Simulation summary

Crystal & Space group & System & Functional & Remark & CBM depth below vacuum [eV] & measured \\
\hline
InAlO3 & R3c & (11-20) surface, 7.7 Å film & PBEsol+D3 & - & 4.83 & - \\
Al3Ga5Te4Se2S2 & - & sheet & PBEsol & doubtful & 4.04 & - \\
tetragonal ZnCl2 & P4_2/nmc, #137 & sheet, layer number N = 1 & HSE06@PBE & - & 3.02 & - \\
monoclinic GaAlO3 (100) surface & - & 5.8 Å thin film & PBEsol & - & 3.77 & - \\
alpha-quartz GeO2 (0001) surface & - & 5.7 Å thin film & PBEsol & - & 6.23 & - \\
orthorhombic GaAlN2 (010) surface & Pmc2_1, #26 & 16.5 Å thin film & PBE & - & 3.54 & - \\
rutile ZnF2 & P42/mnm & (110) surface, 6.8 Å film & PBE+D3(BJ) & - & 4.93 & - \\
MgZnO2 & P3m1 & (11-20) surface, 6.5 Å film & r2SCAN & - & 3.21 & - \\
monoclinic Al2GeSiO7 (010) surface & Cm, #8 & 7.8 Å thin film & PBEsol & - & 4.54 & - \\
rhombohedral B2NP (11-20) surface & R3m, #160 & 7.2 Å thin film & HSE06@PBE & - & 4.37 & - \\
trigonal InGa2Sb2As (11-20) surface & P3m1, #156 & 8.6 Å thin film & PBE & - & 3.74 & - \\
hexagonal InS & P6_3/mmc, #194 & sheet, layer number N = 1 & HSE06@PBE & - & 4.30 & - \\
ZrTiP2Cl2 & - & sheet & r2SCAN & doubtful & 4.84 & - \\
rhombohedral In2Al3P3As2 (11-20) surface & R3m, #160 & 8.1 Å thin film & LAK & - & 3.95 & - \\
δ-GaSe & - & sheet, 2 layers thick & HSE06@PBE & - & 3.51 & GaSe (phase not stated): electron affinity = 3.35 eV \\
In5As4Sb & R3m & (11-20) surface, 8.7 Å film & LAK & - & 3.82 & - \\